[a mean-field microkinetic model on rev-vdW-DF2 (worse than guessing on published processes)] thermal atomic layer deposition of W on W(110) using WCl6, O2 and CH3OH, pulsed in that order, doses: 10 Pa for 2 s then 100 Pa for 10 s then 100 Pa for 10 s, with 5 s purges (remark: this model missed its lab check; saturation is unsure, as dense layers rebuild the surface; no growth of W, with solid W17O47 favoured; that may be false, as this functional puts deposition too far uphill): net number of W atoms deposited per unit area per cycle at 100 °C = 0.00 atoms/nm², net number of W atoms deposited per unit area per cycle at 200 °C = 0.00 atoms/nm², net number of W atoms deposited per unit area per cycle at 300 °C = 0.00 atoms/nm², net number of W atoms deposited per unit area per cycle at 400 °C = 0.00 atoms/nm²